Compound  Space group  Functional  Result
CaLaAg4  F-43m, no. 216  DFT (r2SCAN)  mean Bader charge (Ca) 1.35 e; mean Bader charge (La) 1.31 e; mean Bader charge (Ag) -0.66 e
SrPt2Ge2  I4/mmm, no. 139  DFT (r2SCAN)  mean Bader charge (Sr) 1.44 e; mean Bader charge (Pt) -0.99 e; mean Bader charge (Ge) 0.27 e
Ba(XeF2)5(AsF6)2  Fmmm  DFT (r2SCAN)  mean Bader charge (Ba) 1.82 e; mean Bader charge (As) 3.27 e; mean Bader charge (Xe) 1.26 e; mean Bader charge (F) -0.67 e
NaI2  C2/c  r2SCAN+rVV10  mean Bader charge (Na) 0.87 e; mean Bader charge (I) -0.43 e
C13H10BrN3O3  P-1, no. 2  r2SCAN+rVV10  mean Bader charge (C) 0.48 e; mean Bader charge (H) 0.13 e; mean Bader charge (O) -1.20 e; mean Bader charge (N) -1.30 e; mean Bader charge (Br) -0.02 e
VMnFeIr  F-43m, no. 216  DFT (r2SCAN)  mean Bader charge (V) 1.17 e; mean Bader charge (Mn) 0.61 e; mean Bader charge (Fe) -0.09 e; mean Bader charge (Ir) -1.69 e
Ru2Rh3Pt  Cmcm, no. 63  DFT (r2SCAN)  mean Bader charge (Ru) 0.17 e; mean Bader charge (Rh) 0.00 e; mean Bader charge (Pt) -0.33 e
PtPb2  I4/mcm, no. 140  DFT (r2SCAN)  mean Bader charge (Pt) -0.75 e; mean Bader charge (Pb) 0.38 e
TiNi4Ge  C2/m  DFT (r2SCAN)  mean Bader charge (Ti) 1.39 e; mean Bader charge (Ni) -0.32 e; mean Bader charge (Ge) -0.11 e
Hf4IrAu  P4/mmm  DFT (r2SCAN)  mean Bader charge (Hf) 0.85 e; mean Bader charge (Ir) -1.91 e; mean Bader charge (Au) -1.48 e
phosphorus oxybromide  Pnma, no. 62  r2SCAN+rVV10  mean Bader charge (P) 2.24 e; mean Bader charge (O) -1.44 e; mean Bader charge (Br) -0.27 e
LiMgInO3  Imm2, no. 44  DFT (r2SCAN)  mean Bader charge (Li) 0.90 e; mean Bader charge (Mg) 1.75 e; mean Bader charge (In) 1.90 e; mean Bader charge (O) -1.52 e
Cu2CoSiO5  C2/m, no. 12  r2SCAN+U  mean Bader charge (Cu) 1.20 e; mean Bader charge (Co) 1.42 e; mean Bader charge (Si) 3.30 e; mean Bader charge (O) -1.42 e
silica  I-43m, no. 217  DFT (r2SCAN)  mean Bader charge (Si) 3.37 e; mean Bader charge (O) -1.68 e
K2NaCaCl5  Cmc2_1, no. 36  r2SCAN+rVV10  mean Bader charge (K) 0.86 e; mean Bader charge (Na) 0.87 e; mean Bader charge (Ca) 1.60 e; mean Bader charge (Cl) -0.84 e
1T-lithium titanium disulfide  -  DFT (r2SCAN)  mean Bader charge (Li) 0.90 e; mean Bader charge (Ti) 1.71 e; mean Bader charge (S) -1.30 e
niobium pyrophosphate  Pca2_1, no. 29  DFT (r2SCAN)  mean Bader charge (Nb) 2.70 e; mean Bader charge (P) 3.93 e; mean Bader charge (O) -1.51 e
Yb2IrGe2  C2/m, no. 12  DFT (r2SCAN)  mean Bader charge (Yb) 1.44 e; mean Bader charge (Ir) -1.48 e; mean Bader charge (Ge) -0.70 e
Pb2Gd2O7  Fd-3m  DFT (r2SCAN)  mean Bader charge (Pb) 2.14 e; mean Bader charge (Gd) 2.22 e; mean Bader charge (O) -1.25 e
Ba5Fe4S11  Pmn2_1, no. 31  r2SCAN+rVV10  mean Bader charge (Ba) 1.51 e; mean Bader charge (Fe) 1.16 e; mean Bader charge (S) -1.11 e
HfRuRh2B  P4/mmm, no. 123  DFT (r2SCAN)  mean Bader charge (Hf) 1.86 e; mean Bader charge (Ru) -0.51 e; mean Bader charge (Rh) -0.65 e; mean Bader charge (B) -0.06 e
C10H14Cd2Cl4CuN4O8  P-1, no. 2  r2SCAN+rVV10  mean Bader charge (Cu) 1.23 e; mean Bader charge (Cd) 1.25 e; mean Bader charge (C) 0.82 e; mean Bader charge (O) -1.24 e; mean Bader charge (N) -1.30 e; mean Bader charge (H) 0.42 e
Mo2(PO4)3  P-1, no. 2  r2SCAN+U  mean Bader charge (Mo) 2.71 e; mean Bader charge (P) 3.92 e; mean Bader charge (O) -1.43 e
BaCoRhO6  P1  r2SCAN+U  mean Bader charge (Ba) 1.70 e; mean Bader charge (Co) 1.69 e; mean Bader charge (Rh) 1.94 e; mean Bader charge (O) -0.89 e
Y2ScAl3  P4/mmm  DFT (r2SCAN)  mean Bader charge (Y) 1.32 e; mean Bader charge (Sc) 1.30 e; mean Bader charge (Al) -1.31 e
alpha-thulium disilicate  -  DFT (r2SCAN)  mean Bader charge (Tm) 2.29 e; mean Bader charge (Si) 3.32 e; mean Bader charge (O) -1.60 e
La3RhZn  Fmmm, no. 69  DFT (r2SCAN)  mean Bader charge (La) 0.97 e; mean Bader charge (Rh) -1.69 e; mean Bader charge (Zn) -1.22 e
RbNa2Np2O7  P-1  r2SCAN+U  mean Bader charge (Rb) 0.85 e; mean Bader charge (Na) 0.88 e; mean Bader charge (Np) 2.76 e; mean Bader charge (O) -1.16 e
AgScCr2O7  C2, no. 5  r2SCAN+U  mean Bader charge (Ag) 0.80 e; mean Bader charge (Sc) 2.16 e; mean Bader charge (Cr) 2.13 e; mean Bader charge (O) -1.03 e
Lu2NBr3  C2/m  r2SCAN+rVV10  mean Bader charge (Lu) 1.99 e; mean Bader charge (N) -1.85 e; mean Bader charge (Br) -0.71 e
Sm3SbO3  C2/m, no. 12  DFT (r2SCAN)  mean Bader charge (Sm) 2.00 e; mean Bader charge (Sb) -1.70 e; mean Bader charge (O) -1.43 e
Nb3Mo2Rh  P4/mmm, no. 123  DFT (r2SCAN)  mean Bader charge (Nb) 0.79 e; mean Bader charge (Mo) -0.58 e; mean Bader charge (Rh) -1.21 e